ScInAl2As4 in I4/mmm, #139; LAK; theoretical energy band gap: 0.00 eV
TaWCSi in R3m, #160; PET-MAD-S 1.6 (machine-learned potential); volume per atom: 13.3 Å3/atom
In2VPO8 in Amm2, #38, +3.6% biaxial strain in the (001) plane; DFT (r2SCAN); electron band mass: 0.63 m₀
Ba2CaTeO6 in I4/m; DFT (PBE); volume per atom: 15.3 Å3/atom
Al8P3As5 in P2; LAK; electron band mass: 0.33 m₀
ordered W0.5Mo0.5Se2, 2D slab; DFT (PBEsol); electron affinity χ: 3.81 eV
SrRh2P2 in I4/mmm, #139; MS2; volume per atom: 18.3 Å3/atom
Mn in Im-3m; DFT (PBEsol) (remark: not the ground state); mean density of states in a window of roughly ±0.2 eV centred on EF: 2.068 states/eV per atom; Fermi-surface average of vF: 2.668 10⁵ m/s; spin polarization P close to the Fermi level: 46.30 %; largest single-site spin moment (m_max): 0.752 Bohr magnetons [expt.: Mn (γ): ordered moment 2.4 μB (for Mn, antiferromagnetic)]
PbF4, sheet; r2SCAN+SOC; ionization energy: 11.03 eV
Co3Ni2Si10 in C2/m, #12, +2.4% biaxial strain in the (001) plane; DFT (PBE); mean density of states in a window of roughly ±0.4 eV centred on EF: 0.244 states/eV per atom; energy relative to the unstrained structure: 11.14 meV/atom; average in-plane stress (σxx + σyy)/2 (tensile > 0): 5.644 GPa
Sr2TiRuO6 in P4/mmm, #123; DFT (LDA); crystallographic density Dx: 6.068 g cm⁻³; average distance from each atom to its closest neighbor: 2.077 Å; length of lattice vector a: 5.491 Å; unit cell dimension c: 3.814 Å; mean distance d_avg of the 6 nearest atoms from the Ru site: 1.940 Å
BiSb3Se2Te4, 2D slab, +1% uniaxial strain along a shortest lattice vector, other dimensions held; HSE06@PBE; theoretical smallest valence-to-conduction band gap at the same k-point: 1.292 eV
CSn9 in I-4, #82; SevenNet-l3i5 (machine-learned potential); G_Hill: 9.33 GPa; Young's modulus (Voigt–Reuss–Hill average): 26.17 GPa; elastic constant C11: 54.73 GPa; elastic constant C12: 38.29 GPa; elastic constant C13: 39.89 GPa; elastic constant C33: 55.08 GPa
RbLiTa2O6 in R32, #155, at 10 GPa; PBE0@PBE; theoretical smallest valence-to-conduction band gap at the same k-point: 5.032 eV
Cd5HgS3Se3 in Cm, #8, +2% biaxial strain in the (001) plane; DFT (PBE); electron band mass: 0.05 m₀
ordered AuBr0.5I0.5 in Amm2, #38; DFT (LDA); density of states at the Fermi energy: 0.084 states/eV per atom
ordered Ga0.5Al0.5N in P3m1, #156, -1% uniaxial strain along [11-20]; DFT (PBEsol); static εr: 9.4
CdHgZn3Te5 in Cm, #8; PET-OMat-S (machine-learned potential); formation enthalpy: -0.40 eV per atom
LaAgPb5 in P4/mmm, #123, -0.75% biaxial strain in the (001) plane; DFT (PBEsol); ε⊥ (normal to the (001) plane): 1.044 %
Ag2InGaTe4 in Fmm2, #42; PET-OMAD-S (machine-learned potential); softest optical mode frequency at q = 0 (negative if unstable): 40.38 cm⁻¹
TiAl3 in Pmm2, #25; DFT (PBE); volume per atom: 16.2 Å3/atom
FePb2TaO6 in C2/m; DFT (PBE) (remark: doubtful); electron band mass: 0.96 m₀
RuCoIrPtSi8 in Pmm2, #25, +2.4% biaxial strain in the (001) plane; PET-OMat-S (machine-learned potential); energy relative to the unstrained structure: 7.876 meV/atom; average in-plane stress (σxx + σyy)/2 (tensile > 0): 2.850 GPa
rock-salt ZrN; optB88-vdW (remark: without LO-TO splitting); highest-frequency Γ mode without LO–TO splitting: 474 cm⁻¹